Calculated properties

At the PBEsol on HSE06 geometries level, the fluorine interstitial adjacent to substitutional nitrogen on the oxygen site in α-quartz SiO2 (charge +1, spin 1/2, about C1 symmetry, nucleus: F with 1 N at 1.33 Å, part of the defect, 1.33 Å from the atom with the most spin) (remark: in a test radical the isotropic part was over 25% off the all-electron value) shows a ¹⁹F isotropic hyperfine interaction A_iso of 72.7 MHz and an axial component b of the fluorine-19 hyperfine interaction (A∥ = a_iso + 2b) of 352 MHz. At the HSE06 level, F on C's site next to interstitial F in 4H-SiC [P63mc] (4H polytype, charge +1, spin 1/2, on the quasi-cubic site of C, about C1 symmetry, nucleus: F with 2 Si at 1.76 to 1.82 Å, part of the defect, 1.82 Å from the atom with the most spin) (remark: probably depends on the cell's size; in a test radical the isotropic part was over 25% off the all-electron value) shows a ¹⁹F isotropic hyperfine interaction A_iso of 788 MHz and an axial component b of the fluorine-19 hyperfine interaction (A∥ = a_iso + 2b) of 7.18 MHz.